{"formula": "monoclinic BaIn₂O₄", "sg": "P2₁/c", "case": "positive charge carriers (holes)", "xc": "r2SCAN with spin–orbit coupling", "largest ratio of power factor to scattering time at 900 K [×10¹⁰ W/(m K² s)]": 14}
{"formula": "hexagonal Ba₃ScTe₅", "sg": "P6₃/mcm", "case": "positive charge carriers (holes)", "xc": "r2SCAN with spin–orbit coupling", "remark": "The undoped crystal's own electrons and holes change the coefficient by 10 μV/K or more up to 10²⁰ per cm³ at 300 K, up to 10²¹ at 600 K and up to 10²¹ at 900 K, and the second set's often at heavier doping and lower temperature too. Those values, of which some even have their sign reversed, hang on the overlap, and on giving electrons and holes the same relaxation time. r2SCAN can close a real gap. HSE06 gives these bands no gap", "largest ratio of power factor to scattering time at 900 K [×10¹⁰ W/(m K² s)]": 0.13}
{"formula": "rhombohedral Bi₂SeS₂", "sg": "R-3m", "case": "positive charge carriers (holes)", "xc": "r2SCAN with spin–orbit coupling", "remark": "The undoped crystal's own electrons and holes change the coefficient by 10 μV/K or more up to 10¹⁹ per cm³ at 600 K and up to 10²⁰ at 900 K, and the second set's often at heavier doping and lower temperature too. Those values, of which some even have their sign reversed, hang on the gap, and on giving electrons and holes the same relaxation time. r2SCAN usually makes a gap too narrow. HSE06 gives these bands a gap of 0.62 eV", "largest ratio of power factor to scattering time at 600 K [×10¹⁰ W/(m K² s)]": 65, "largest ratio of power factor to scattering time at 900 K [×10¹⁰ W/(m K² s)]": 100}
{"formula": "half-Heusler VRuSb", "sg": "F-43m", "case": "CB electrons", "xc": "HSE06 with spin–orbit coupling", "largest ratio of power factor to scattering time at 300 K [×10¹⁰ W/(m K² s)]": 27, "largest ratio of power factor to scattering time at 600 K [×10¹⁰ W/(m K² s)]": 75, "largest ratio of power factor to scattering time at 900 K [×10¹⁰ W/(m K² s)]": 110}
{"formula": "trigonal Ge₃Te₂Se", "sg": "P-3m1", "case": "CB electrons", "xc": "HSE06 with spin–orbit coupling", "largest ratio of power factor to scattering time at 300 K [×10¹⁰ W/(m K² s)]": 99}
{"formula": "Cd5TeSe4", "sg": "P3m1", "case": "holes", "xc": "r2SCAN with spin–orbit coupling", "remark": "The undoped crystal's own electrons and holes change the coefficient by 10 μV/K or more up to 10¹⁹ per cm³ at 600 K and up to 10¹⁹ at 900 K, and the second set's often at heavier doping and lower temperature too. Those values, of which some even have their sign reversed, hang on the gap, and on giving electrons and holes the same relaxation time. r2SCAN usually makes a gap too narrow. HSE06 gives these bands a gap of 0.58 eV", "largest ratio of power factor to scattering time at 300 K [×10¹⁰ W/(m K² s)]": 1.4, "largest ratio of power factor to scattering time at 600 K [×10¹⁰ W/(m K² s)]": 3.5, "largest ratio of power factor to scattering time at 900 K [×10¹⁰ W/(m K² s)]": 6.2}
{"formula": "monoclinic C₃H₄KN₇O", "sg": "P2₁", "case": "CB electrons", "xc": "HSE06 with spin–orbit coupling", "remark": "The electrons are so heavy that they may hop rather than move in bands, which the calculation assumes", "largest ratio of power factor to scattering time at 300 K [×10¹⁰ W/(m K² s)]": 5.3}
{"formula": "Sr2CaWO6", "sg": "P21/c", "case": "holes", "xc": "HSE06 with spin–orbit coupling", "remark": "The holes are so heavy that they may hop rather than move in bands, which the calculation assumes", "largest ratio of power factor to scattering time at 300 K [×10¹⁰ W/(m K² s)]": 13, "largest ratio of power factor to scattering time at 600 K [×10¹⁰ W/(m K² s)]": 14, "largest ratio of power factor to scattering time at 900 K [×10¹⁰ W/(m K² s)]": 16}